compound & method & remark & result \\
\hline
Y-for-S substitution in a freestanding 2H-phase MoS2 monolayer & DFT-HSE06 & a lower bound, as the guest's own compounds aren't counted; not checked against measurements & neutral-state formation energy at Mo-rich chemical potentials, with hexagonal close-packed yttrium as the Y source -0.29 eV; neutral-state formation energy at S-rich chemical potentials, with hexagonal close-packed yttrium as the Y source 1.17 eV \\
Cr on W's site beside O on Se's site in free-standing monolayer 2H-WSe2 & DFT-HSE06 & a hybrid suits the metal reservoir poorly; a lower bound, as the guest's own compounds aren't counted; not checked against measurements & neutral defect formation energy under W-rich conditions (Cr referenced to bcc Cr, O to O2 gas) -1.12 eV; neutral defect formation energy under Se-rich conditions (Cr referenced to bcc Cr, O to O2 gas) -2.10 eV \\